{"formula": "ordered GeSe₀.₂₅S₀.₇₅", "sg": "P-1", "case": "point defect Rh_Ge, ordered alloy, Wyckoff 2i, site coordination 2 S + 1 Se, d_avg = 2.48 Å", "xc": "DD-RSH-CAM", "shortest Rh–S bond length, q = +1 [Å]": 2.36, "Rh off-site displacement, q = +1 [Å]": 0.85, "shortest Rh–S bond length, q = 0 [Å]": 2.36, "Rh off-site displacement, q = 0 [Å]": 0.83, "shortest Rh–S bond length, q = -1 [Å]": 2.48, "Rh off-site displacement, q = -1 [Å]": 0.88}
{"formula": "hydroxylated monoclinic HfO₂(-111) with terminal and bridging OH densities of 2.3 and 2.3 nm⁻² respectively", "case": "ordered monolayer of the silanetriol C12H28O3Si (O-H* + R-Si(OH)3 → O-Si(OH)2R* + H2O, R = dodecyl), 1-molecule cell, 2.29 molecules/nm²", "xc": "rev-vdW-DF2", "remark": "the silanes aren't cross-linked; protons moved, so the layer isn't quite the equation's product; includes a rearrangement of the surface", "number of gauche torsions along the tails, Ng [per cell]": 0, "mean count of surface attachment bonds [per molecule]": 2, "adsorbate–surface Si–O bond length [Å]": 1.64, "adsorbate–surface O–Hf bond length [Å]": 2.16}
{"formula": "p(2×2) asymmetric-dimer phase of clean Si₀.₅Ge₀.₅(100)", "case": "surface Si atom (bonded to 3 Ge, and to Cl of the adsorbate; 0.6 Å below the adsorbate-free surface's top heavy atom) beside intact adsorbed TaCl5, θ = 0.82 nm⁻²", "xc": "r²SCAN ΔSCF on r²SCAN+rVV10 geometries", "remark": "its lab check passed, but had no case like this; one random arrangement of the alloy; partly dissociated, with a bond stretched by over 18%", "Si 2p3/2 binding energy (referenced to the vacuum level of the adsorbate-free surface, calibrated to one measured line) [eV]": 104.93, "XPS chemical shift of Si 2p3/2 from the substrate component [eV]": 0.72, "initial-state component of the Si 2p3/2 binding energy shift with respect to the substrate line [eV]": 0.64, "final-state (screening) contribution to the Si 2p3/2 binding energy shift from the substrate line [eV]": 0.08}
{"formula": "Mn at the Σ13 (431)[-111] symmetric tilt grain boundary in bcc Mo", "case": "substituting for Mo, 3.95 solute atoms per nm²", "xc": "r²SCAN + Landauer transport", "remark": "this method missed its lab check on pure metals' clean boundaries; what a magnetic solute adds depends strongly on the functional; the functionals differ on the solute's moment; may not be converged", "change in specific resistance relative to the clean grain boundary [fΩ m²]": 0.096, "area-specific resistance [fΩ m²]": 0.907, "average probability of electron reflection [%]": 51.8, "Landauer conductance per unit area [×10¹⁵ S/m²]": 0.5705}
{"formula": "perovskite BaZrO₃ with 1 substitutional W_Zr and 1 V_Ba in 8 formula units", "case": "most stable configuration found, fully relaxed (zero stress), space group R3m, a ≤ b ≤ c in pseudocubic setting, single domain, clamped, 0 K", "xc": "r²SCAN+rVV10 with PBEsol's Born charges and ε∞", "remark": "not checked against measurements", "dielectric constant along c between fields of ±1 MV/cm": 45.9, "dielectric polarization induced by a c-axis bias of 1 MV/cm of the stiffer polarity [μC/cm2]": 3.58, "electrostatic energy density stored under a c-axis field of 1 MV/cm in the stiffer sense [J/cm³]": 1.71, "induced polarization at 1 MV/cm in the softer direction along the c axis [μC/cm2]": 4.37, "stored energy density W at E = 1 MV/cm (E ∥ c, softer sense) [J/cm³]": 2.32}
{"formula": "amorphous In-Ga-Zn oxide (In:Ga:Zn = 10:1:1)", "case": "O atom (bonded to 4 In; 3.15 Å from the defect) at an O vacancy (charge 0; the missing O was bonded to 4 In; nearest metals In at 1.4 Å, In at 2.1 Å, In at 2.2 Å, In at 2.5 Å and In at 3.8 Å)", "xc": "HSE06 on r²SCAN geometries", "remark": "such values missed their lab check; a learned potential made the glass; it may ionize in a larger cell", "C_Q(¹⁷O) [MHz]": -1.94}
{"formula": "anatase TiO₂ (101) (bulk I41/amd, free-standing slab, 4 cation layers)", "case": "each face: 1 O sites substituted by 2 Cl per site, 2×1 cell, 39 Å²", "xc": "one-shot HSE06 on r²SCAN+rVV10 orbitals and geometries", "remark": "not checked against measurements; these methods wrongly put other TiO2 phases below rutile", "formation energy relative to bulk rutile (P42/mnm) phase and gas-phase HCl and H₂O at 0 K [meV per cation]": -4.8, "E_bulk(parent crystal) − E_bulk(rutile, P42/mnm) [meV per cation]": -90.5}
{"formula": "silicon-rich amorphous SiN:H containing 13 at.% hydrogen (modeled as Si₅₂N₅₆H₁₆)", "case": "reaction Si-H + HBr → Si-Br + H2 of one molecule with one Si-H bond, at one 1.49 Å bond picked as typical, with the attacked Si bonded to 2 H and 2 N, and the leaving H to 1 Si, in the product", "xc": "r²SCAN+rVV10", "remark": "the glass is a bond-switching model", "net charge on the attacked Si by Bader partitioning [e]": 2.90, "net atomic charge of the molecule's Br from Bader analysis [e]": -0.70}